With r²SCAN on r²SCAN+rVV10 geometries, we obtain for a Ti atom (in C6H18N3Ti; bonded to 3 N, and to 3 N of the surface) of the adsorbed product of the step N-Ti(NEtMe)3* + NH3 → N-Ti(NH2)(NEtMe)2* + HNEtMe (earlier: Ti(NEtMe)4 binds at N-H and loses NEtMe as HNEtMe) on TiN(111) slab capped by a complete layer of NH in place of the next N plane (coverage 1.08 per nm²) (remark: an idealized termination; the product may have lower forms) a net Bader charge of the titanium atom in the ground state of 2.10 e, a Q_Bader of Ti (final state, incl. core-hole charge) of 1.75 e and an increase in the adsorbate's Bader electron population with the core hole (an overestimate of the charge transfer) of 1.06.

With r²SCAN on r²SCAN+rVV10 geometries, we obtain for a Ti atom (bonded to 4 N, and to 2 Si of the surface) of intact adsorbed Ti(NMe2)4 on pristine C54 TiSi2(001) (coverage 0.64 per nm²) (remark: the thin slab distorts; the surface is metastable, as it has a lower form; partly dissociated, with a bond stretched by over 18%) a net Bader charge of the titanium atom in the ground state of 1.85 e, a Q_Bader of Ti (final state, incl. core-hole charge) of 1.48 e and an increase in the adsorbate's Bader electron population with the core hole (an overestimate of the charge transfer) of 1.14.